With GGA-PBE, we obtain for trigonal Se in P3121 a bulk modulus of 10 GPa. As measured, Se (P3121) has a bulk modulus of 9.1 GPa (hexagonal, 298 K).
Calculations on ZrSi5N8 in R-3m, #166 with GFN1-xTB (tight binding) yield a bulk modulus of 227 GPa.
With BLYP, we obtain for willemite-II Si3N4 in I-43d a bulk modulus of 232 GPa. Experiment gives Si3N4 (β, P63/m) a bulk modulus of 236 GPa.
Calculations on ScCu2InO4 in P-3m1 with GGA-PBE yield a bulk modulus of 128 GPa.